Compound  Space group  System  Method  Remark  Result
OH adsorbed on amorphous HfO2 with 6.7 OH per nm²  -  coverage 0.84 per nm², intact  HSE06-D3//r²SCAN+rVV10  not checked against measurements; one small patch, and a learned potential made the glass  adsorption energy (negative if bound) -1.37 eV
θ-aluminum(III) oxide  C2/m  interstitial H atom, in its lowest form at each charge  hybrid DFT (HSE06)  not checked against measurements  relaxation volume (charge -1, Fermi level at the valence band top) 5.6 Å³; relaxation volume (charge -1, Fermi level at the conduction band bottom) -1.7 Å³; slope of the formation energy with tensile biaxial strain in the (001) plane (charge -1, Fermi level at the valence band top) -60 meV/%; slope of the formation energy with tensile strain under uniaxial stress along [100] (charge -1, Fermi level at the valence band top) -48 meV/%
first Ge-Si hydrolysis transition state (SiGe cluster model GeHF₂-SiH₃, aqueous)  -  3 further explicit waters, in pure water, associative path; at this point: Ge-O forms and H transfer  ωB97M-V/SMD//B3LYP-D4  -  Ge-Si Wiberg bond order (bond to the leaving group) 0.94; intrinsic atomic orbital charge on the central Ge 1.11 e; intrinsic atomic orbital charge on the leaving Si 0.42 e; Ge-O Wiberg bond order (forming bond) 0.35
parallel bilayer of BN in Ab Ab stacking  -  sites lettered from the bottom, anions in capitals  optB86b-vdW  not checked against measurements; sensitive to the choice of valence shells  energy relative to Ab Bc stacking 27.53 meV per unit cell; interlayer spacing between the facing atomic planes 3.546 Å
low-density amorphous InGaZnO₄ (5.24 g/cm³)  -  O atom (bonded to 2 Ga and 1 Zn; to 2 Ga and 2 Zn without the defect; 3.66 Å from the defect) at interstitial H (charge +1; as a hydroxyl; nearest metals Ga at 2.5 Å, Zn at 2.5 Å, Zn at 2.9 Å, In at 3.1 Å and In at 3.4 Å)  DFT (r2SCAN)  such values missed their lab check; a learned potential made the glass  quadrupole coupling C_Q of ¹⁷O 5.03 MHz; field-gradient asymmetry η 0.27
electron-attachment-induced OH loss from gas-phase MoF₂(OH) giving MoF₂⁻  -  -  r²SCAN-D4//ωB97X-D3(BJ)  not checked against measurements; a ground state's spin is unsure  thermochemical threshold energy at 0 K 3.06 eV
Σ11 (441)/(-2-25)[1-10] asymmetric tilt grain boundary in CsCl-type RhAl  -  -  DFT (r2SCAN)  not checked against measurements  work of separation 2.95 J/m²
Mo((CH3)3CN)2(N(CH3)2)2 adsorbed on Mo(321)  -  -  RPBE//rev-vdW-DF2  the same calculation in rev-vdW-DF2 missed its lab check; some starts fell apart, so it may be short-lived  adsorption energy (negative if bound) -0.75 eV; formation energy (against Mo(s), CH4(g), NH3(g) and H2(g)) 12.24 eV
InSe (3 ML, AbbA BccB CaaC stacking)  -  sites lettered from the bottom, anions in capitals  rev-vdW-DF2  not checked against measurements  computed band gap 0.7 eV
a 4-layer stack of GaSe in AbbA BccB CaaC AbbA stacking  -  sites lettered from the bottom, anions in capitals  DFT (LDA)  not checked against measurements  valence band maximum relative to the vacuum above -5.367 eV; conduction band minimum relative to the vacuum above -4.180 eV
coincidence interface of RhAl(110) with O-terminated α-quartz SiO2(0001)  -  matched at 10:6 surface cells, rotated by 0°, SiO2 strained by 0.9% and -1.1%  DFT (r2SCAN)  not checked against measurements; an idealized interface; a lower structure may exist; the partner has distorted; the bare oxygen-rich face may have a lower form  work of cleaving inside the RhAl, leaving its interfacial layer attached 3.95 J/m²
the gas-phase dissociative ionization e⁻ + GaH2I → GaHI + H⁺ + 2 e⁻  -  -  r²SCAN-D4//ωB97X-D3(BJ)  not checked against measurements  thermochemical threshold energy at 0 K 16.73 eV
Re adatom on free-standing DV-graphene  -  -  r²SCAN+rVV10  not checked against measurements; leaving the opening costs more  barrier to pass through the sheet from where it lands 1.54 eV
monoclinic ZrO₂(1̄11), hydroxylated (4.5 bridging OH per nm²)  -  reaction hexyne → C6H10* (in which its C bonds to the surface's O; hexyne = 3-hexyne), 1.33 nm² cell, gas at 10 Pa  transition-state theory on rev-vdW-DF2//r²SCAN+rVV10  this method missed its lab check on sticking probabilities; with estimated vibrations  log10 of the rate constant of the reaction from the adsorbed state in s⁻¹ (250 °C) -0.5
gaseous Ir(C5Me5)(C2H4)2⁺  -  doublet, cation of: bis(ethylene)(pentamethylcyclopentadienyl)iridium  ωB97X-D3(BJ)  -  lowest Hirshfeld spin population on one ethylene ligand 0.14; highest Hirshfeld spin population on one ethylene ligand 0.15
second transition state in the aqueous cleavage of the Si-O bond of Si(OH)2F-OSiH3 (a cluster model of SiO2) by HF with H3PO4  -  3 further explicit waters, etchant at 1 mol/L, its parts already together, associative path; at this point: H transfer  B3LYP-D4/C-PCM  -  Si-O distance (bond to the leaving group) 1.835 Å; magnitude of the imaginary frequency 462 cm-1
clean Ge(100)-p(2×2) with buckled dimers  -  C atom (in C2H5; bonded to 2 H and C, and to Ge of the surface) of reacted ZnEt2 (split into C2H5Zn (on Ge) and C2H5 (on Ge)), coverage 0.78 per nm²  PBEsol ΔSCF on r²SCAN+rVV10 geometries  its lab check passed, but had no case like this; other products may be lower  core-level C 1s binding energy (from the vacuum level of the adsorbate-free surface, calibrated to one measured line) 288.91 eV
a shorted capacitor of wurtzite Al0.67Sc0.33N (0001) between TiN(001) electrodes  -  8 cation planes thick, ordered alloy with zigzag chains of the rarer cation, rock-salt TiN strained to fit the film, abrupt single-domain model, planes counted from the interface that the polarization points away from  r²SCAN+rVV10  not checked against measurements; the electrode is strained by up to 5.6%  out-of-plane polar cation-anion offset in cation plane 7 0.45 Å; out-of-plane polar cation-anion offset in cation plane 8 0.45 Å
amorphous In-Ga-Zn oxide (In:Ga:Zn = 2:1:2)  -  In atom (neighbours O at 2.08, 2.12, 2.16, 2.16 and 2.22 Å; nearest metal Zn at 3.03 Å; 3.17 Å from the defect) at interstitial H (charge 0; as H on metal; nearest metals Zn at 1.7 Å, In at 2.0 Å, Zn at 3.1 Å, In at 3.2 Å and Ga at 3.3 Å)  HSE06 on r²SCAN geometries  a learned potential made the glass; the structure isn't a minimum in HSE06; this method's Ga and In couplings were 30 to 70% too small in two measured radicals; the isotropic part lacks core polarization; this form is never the stable one in HSE06  isotropic ¹¹⁵In hyperfine coupling -54.9 MHz; principal ¹¹⁵In hyperfine value (smallest in size) -53.4 MHz; principal ¹¹⁵In hyperfine value (middle in size) -54.3 MHz; principal ¹¹⁵In hyperfine value (largest in size) -57.0 MHz
the aqueous equilibrium C3H7NO2S ⇌ C3H6NO2S⁻ + H⁺  -  ligand, in any protonation state: L-cysteinate  PBE0-D3(BJ)/SMD//B3LYP-D4 with no outer waters and a literature proton hydration energy  the same calculation in ωB97M-V/SMD missed its lab check; the method's mean absolute error on like measurements is 3.8 log units  pKa at 25 °C 11.6
H⁺ release from aqueous [CuO(H₂O)₄]⁺ with elimination of H₂O to form dissolved [Cu(OH)₃(H₂O)]  -  -  r²SCAN-D4/SMD//B3LYP-D4 with 12 explicit outer waters  the same calculation in ωB97M-V/SMD missed its lab check; the method's mean absolute error on like measurements is 2.6 log units  pKa at 25 °C -6.8
non-crystalline In-Ga oxide of metal composition In:Ga = 1:2  -  O atom (bonded to 2 In and 1 Ga; 3.92 Å from the defect) at an O vacancy (charge +2; the missing O was bonded to 1 In and 2 Ga; nearest metals Ga at 2.1 Å, In at 2.1 Å, Ga at 2.2 Å, Ga at 2.6 Å and Ga at 3.4 Å)  LAK on r²SCAN geometries  such values missed their lab check; a learned potential made the glass; includes a lasting rearrangement of the glass  quadrupole coupling C_Q of ¹⁷O 5.00 MHz
magnesium aluminium oxide spinel  -  interstitial N atom  DFT (r2SCAN)  the spin is unsure; a lower state may be missing  local moment on the N atom (charge 0, in its PAW sphere) 0.41 μB
aqueous In-O scission with HF₂⁻ as the etching species (In(OH)F(H₂O)-OIn(OH)₂(H₂O) cluster for In₂O₃)  -  3 further explicit waters, etchant at 1 mol/L, a path on which the metal first binds the new group  ωB97M-V/SMD//B3LYP-D4  this method missed its lab check; includes the metal's uptake of water; the metal may hold too few waters; forms with a further bridge, which can be much lower, were left out  Gibbs energy of the reactant complex relative to the separated reactants (25 °C) -71.6 kJ/mol; Gibbs energy of the first transition state relative to the separated reactants (In-F forms and In-O breaks, 25 °C) -36.0 kJ/mol; Gibbs energy of the intermediate relative to the separated reactants (with the bond whole and a new group other than water on the metal, 25 °C) -88.8 kJ/mol; Gibbs energy of the product complex relative to the separated reactants (25 °C) -45.1 kJ/mol